DFT results

With HSE06 hybrid DFT, we obtain for the (001) surface plane of HfO₄Zr [P-1] (O termination above O and Zr, from the bulk band edges) an ionization potential (IP) of 8.26 eV.

Calculations on the (100) surface plane of CsO₂PS [P-1] (O termination above CsS, from the bulk band edges) with r²SCAN+rVV10 yield an ionization potential (IP) of 6.08 eV.

With r2SCAN meta-GGA, we obtain for the (110) surface plane of sillenite-type Bi₁₂O₂₀Si (Bi termination above 3 O, from the bulk band edges) an ionization potential (IP) of 5.65 eV.

With HSE06 hybrid DFT, we obtain for the (001) surface of Sr3Cu2Fe2O5Se2 [I4/mmm] (ending in half a plane of Cu over Se, from the bulk band edges) an ionization potential (IP) of 5.41 eV.

Calculations on the (001) surface of Zn2SeS [P-4m2] (ending in half a plane of Zn over Se, from the bulk band edges) with r2SCAN meta-GGA yield an ionization potential (IP) of 5.64 eV.

Calculations on the (101) surface plane of anti-K2NiF4-type Ca₄OSb₂ (CaO termination above Ca, from the bulk band edges) with HSE06 hybrid DFT yield an ionization potential (IP) of 2.63 eV.

With r2SCAN meta-GGA, we obtain for the (001) surface plane of Ca₃O₇Ti₂ [I4/mmm] (O termination above Ca, from the bulk band edges) an ionization potential (IP) of 4.81 eV.

With HSE06 hybrid DFT, we obtain for the (100) surface of In4As3P [P-43m] (ending in half a plane of As over 2 In, from the bulk band edges) an ionization potential (IP) of 5.32 eV.